At the PBEsol with a finer k-mesh on r²SCAN+rVV10 geometries level, a shorted capacitor of polar (Pca21) Hf0.5Zr0.5O2 (001) between N-ended TiN(111) electrodes (8 cation planes thick, ordered alloy, rock-salt TiN strained to fit the film, abrupt single-domain model, polarization counted from cubic fluorite, with 1 O removed for each outermost cation at its top interface, at the bottom electrode) (remark: the same calculation in r2SCAN+rVV10 missed its lab check; an electrode reconstructed; includes any change in the interface's bonding) shows a ferroelectric modulation of the electron barrier height (polarisation away from minus towards the electrode) of -2.75 eV.